WN (tungsten mononitride) [No. 221], diffusion of interstitial C, via a kick-out step in which C replaces a lattice N atom
functional: r²SCAN + harmonic transition-state theory
remark: not checked against measurements; a lower path may have been missed; reaching this path from the most stable site may cost more
log10 of the diffusion coefficient in m²/s at 100 °C: -81.9
log10 of the diffusion coefficient in m²/s at 400 °C: -47.6
log10 of the diffusion coefficient in m²/s at 800 °C: -31.8
diffusion activation energy Q (from the slope of the Arrhenius plot at 400 °C): 5.69 eV
log10 of the diffusion pre-exponential factor D0 (m²/s) at 400 °C: -5.0

an extra N atom in amorphous TiSi, mean over cells, no tunneling
functional: RPBE + harmonic transition-state theory on rescaled r²SCAN geometries and vibrations
remark: not checked against measurements; mostly host atoms move at a saddle, so the prefactor is poor; for H in metallic glasses such barriers are mostly above the measured ones; a learned potential made the glass; may be off by several orders of magnitude
log10 of the diffusion coefficient in m²/s at 25 °C: -43.0

Ti (titanium) [No. 194], diffusion of interstitial Cl, along [001], the slowest diffusion direction
functional: r²SCAN+rVV10 + harmonic transition-state theory on rescaled r²SCAN geometries and vibrations
remark: not checked against measurements
log10 of the diffusion coefficient in m²/s at 100 °C: -27.1
log10 of the diffusion coefficient in m²/s at 400 °C: -17.6
log10 of the diffusion coefficient in m²/s at 800 °C: -13.2
diffusion activation energy Q (from the slope of the Arrhenius plot at 400 °C): 1.58 eV
log10 of the diffusion pre-exponential factor D0 (m²/s) at 400 °C: -5.7

RuAl (ruthenium aluminide) [No. 221], diffusion of interstitial Br
functional: r²SCAN+rVV10 + harmonic transition-state theory on rescaled r²SCAN geometries and vibrations
remark: not checked against measurements; the small cell strains the interstitial, raising its energy; the small cell strains the saddle, raising its energy; most of the impurity would be trapped at vacancies, so a measured diffusivity would be lower
log10 of the diffusion coefficient in m²/s at 100 °C: -17.4
log10 of the diffusion coefficient in m²/s at 400 °C: -12.4
log10 of the diffusion coefficient in m²/s at 800 °C: -10.2
diffusion activation energy Q (from the slope of the Arrhenius plot at 400 °C): 0.82 eV
log10 of the diffusion pre-exponential factor D0 (m²/s) at 400 °C: -6.3